First-principles data

| compound | space group | system | functional | result |
|---|---|---|---|---|
| defect chalcopyrite HgGa2S4 | I-4 | - | DD-r2SCANH with spin-orbit coupling | excess of the least direct gap over the band gap by DD-r2SCANH 0.00 eV |
| Pd4Se | P-42_1c | - | G0W0 from r2SCAN | lifetime of electrons at 2 eV by G0W0 8.0 fs; inelastic mean free path of electrons at 2 eV by G0W0 3.9 nm; inelastic mean free path of electrons at 5 eV by G0W0 1.24 nm; lifetime of holes at 2 eV by G0W0 2.7 fs; inelastic mean free path of holes at 2 eV by G0W0 0.3 nm |
| MgFe6Ge6 | P6/mmm | - | r2SCAN, with independent particles | film's extinction coefficient k at 365 nm 2.78; film's refractive index n at 365 nm 3.33 |
| CsLa2AgS4 | Cmcm | (131) surface | r2SCAN+rVV10 | surface energy 0.64 J/m² |
| MgPd5Te | P4/mmm | - | r2SCAN meta-GGA | width of the hyperbolic range of photon energy 0.00 eV; chroma C* 3.5; lightness L* 83; redness a* 0.00; yellowness b* 3; least plasma energy over polarisations 3.00 eV |
| Zn2GeTe4 | I-42m | (001) surface plane | r2SCAN+rVV10 | surface energy 0.48 J/m² |
| KCo2N2 | I4/mcm | start: r²SCAN | G0W0 from r2SCAN | lifetime of electrons at 2 eV by G0W0 5.0 fs; inelastic mean free path of electrons at 2 eV by G0W0 1.4 nm; lifetime of holes at 2 eV by G0W0 5.5 fs; inelastic mean free path of holes at 2 eV by G0W0 0.6 nm; inelastic mean free path of electrons at 5 eV by G0W0 1.3 nm |
| Sr6CdZr(BO3)6 | R-3 | (11-20) surface plane | r2SCAN meta-GGA | surface energy 0.92 J/m² |
| PbTe2 | I4/mcm | (213) surface plane | r2SCAN+rVV10 | work function 4.90 eV |
| CdZnTe2 | I-42d | - | r2SCAN with the gap of HSE06, with independent particles | highest principal refractive index at 1550 nm 2.75 |
| GaCrO3 | R-3 | - | HSEsol | computed least direct gap 5.08 eV; density 5.99 g/cm³; energy above competing phases 11 meV/atom |
| Cu2Al2Se3S | C2 | - | r2SCAN meta-GGA | lattice thermal conductivity along a at 300 K by the Boltzmann equation in r2SCAN 5.54 W/(m K); lattice thermal conductivity along b at 300 K by the Boltzmann equation in r2SCAN 5.54 W/(m K); lattice thermal conductivity along c at 300 K by the Boltzmann equation in r2SCAN 5.17 W/(m K); free path beyond which half of the heat is carried at 300 K by the Boltzmann equation in r2SCAN 134.0 nm; mean lattice thermal conductivity with one isotope of each element at 300 K by the Boltzmann equation in r2SCAN 5.58 W/(m K); share of the heat-carrying phonons' scattering that is by four-phonon collisions at 300 K by the Boltzmann equation in r2SCAN 13.9 % |